First-principles data

harmonic transition-state theory on rev-vdW-DF2 gives the surface reaction MoF$_5$_ad → MoF$_4$_ad + F_ad on Si-terminated Mo$_3$Si(110) in the presence of 14.8 coadsorbed H per nm² (cell cross-section 1.35 nm^2) (remark: this method missed its lab check on clean surfaces' barriers; the layer rearranges into a higher form than its reference, and a lower one may exist; may be too fast, as any rise to the separated fragments isn't counted; further bonds break past the saddle) a log₁₀ of the reaction probability per gas-surface collision at 300 °C, without blocking by the layer of 0.0.
harmonic transition-state theory on rev-vdW-DF2 gives the reaction Ru(acac)3* → Ru(CH$_3$C(O)CHC(CH$_2$)O)(acac)2* + H* on Ru(0001) predosed with 3.1 C$_2$H$_5$ per nm² (1.59 nm² cell, acac: acetylacetonate) (remark: this method missed its lab check on clean surfaces' barriers; any barrier to entering the layer is left out; may be too fast, as any rise to the separated fragments isn't counted) a log₁₀ of the reaction probability per gas-surface collision at 300 °C, without blocking by the layer of 0.0.